Calculated properties

Crystal	Symmetry	Case	Functional	Remark	Surface energy σ [J/m²]
Ag2GeSiS4	Pmn21	(110) surface, 10.3 Å film	DFT-LDA	doubtful: it includes the strain energy of another functional's geometry	0.27
Au<sub>2</sub>BiMg	P4/mmm, No. 123	(110) surface, 12.1 Å slab	r2SCAN+D4	doubtful: it includes the strain energy of another functional's geometry	0.72
AgLa<sub>2</sub>Sr	P4mm, No. 99	(110) surface, 5.3 Å slab	PET-OMAD-S (machine-learned potential)	-	0.52
InScZr	P6<sub>3</sub>/mmc, No. 194	(10-10) surface, 4.3 Å slab	r²SCAN	-	1.47
NiRhY<sub>3</sub>	P2<sub>1</sub>/m, No. 11	(010) surface, 7.9 Å slab	GGA-PBEsol	-	1.28
AuNiSb	F-43m	(110) surface, 4.2 Å film	HSE	doubtful: it includes the strain energy of another functional's geometry	0.93
HLuTe	P-6m2, No. 187	(11-20) surface, 9.6 Å slab	HSE	-	0.77
CoGa2	Fddd	(010) surface, 8.7 Å film	r²SCAN	-	1.41
AgMg<sub>4</sub>Y	Pmma, No. 51	(001) surface, 7.6 Å slab	DFT-LDA	doubtful: it includes the strain energy of another functional's geometry	1.20
FePd<sub>6</sub>Zn<sub>5</sub>	C2/m, No. 12	(100) surface, 19.6 Å slab	PET-OMat-S (machine-learned potential)	-	1.07
Ti4CrPd3	P4/mmm	(110) surface, 6.2 Å film	MACE-MPA-0 (machine-learned potential)	-	1.77
Nb2Ru	P-3m1	(10-10) surface, 11.7 Å film	AM05	doubtful: it includes the strain energy of another functional's geometry	2.96
AlIn<sub>8</sub>	I4/mmm, No. 139	(100) surface, 20.3 Å slab	r²SCAN	-	0.41
AsIrTe	Pca2<sub>1</sub>, No. 29	(010) surface, 6.2 Å slab	GGA-PBEsol	-	0.96
AlInPSb	P3m1, No. 156	(11-20) surface, 4.2 Å slab	GGA-PBEsol	-	0.43
MgHg2Te3	Imm2	(010) surface, 13.8 Å film	HSEsol	doubtful: it includes the strain energy of another functional's geometry	0.18
barite-type potassium borofluoride	-	(100) surface, 13.0 Å slab	vdW-DF3-opt2	doubtful: it includes the strain energy of another functional's geometry	0.31
LaO<sub>4</sub>Sr	Cm, No. 8	(010) surface, 10.1 Å slab	r2SCAN+D3(BJ)-ATM	-	0.91
PPt<sub>6</sub>Y<sub>2</sub>	R-3m, No. 166	(0001) surface, 22.7 Å slab	r2SCAN+SOC	doubtful: it includes the strain energy of another functional's geometry	1.09
La4YSe5	I4/m	(001) surface, 11.9 Å film	GGA-PBEsol	-	0.57
CuGa<sub>2</sub>Hf<sub>2</sub>	P4/mbm, No. 127	(100) surface, 9.5 Å slab	PET-OMAD-S (machine-learned potential)	-	2.03
lead(II) selenate	P2<sub>1</sub>/c, No. 14	(001) surface, 7.0 Å slab	r²SCAN	-	0.29
LiNaNb<sub>2</sub>Se<sub>4</sub>	P-3m1, No. 164	(10-10) surface, 15.1 Å slab	SOGGA	doubtful: it includes the strain energy of another functional's geometry	1.26
Rh5Pt	P4/mmm	(110) surface, 7.6 Å film	optB86b-vdW	doubtful: it includes the strain energy of another functional's geometry	2.80